Simulation summary

A Ga atom (bonded to 5 O at 1.83 to 2.22 Å) (the lower in coupling of 2 such) in amorphous In-Ga-Zn oxide (In:Ga:Zn = 3:2:1) (defect-free, quenched sample 4) was studied in LAK on r²SCAN geometries (remark: such values missed their lab check; a learned potential made the glass), where its NQCC C_Q for Ga-71 equals -24.4 MHz.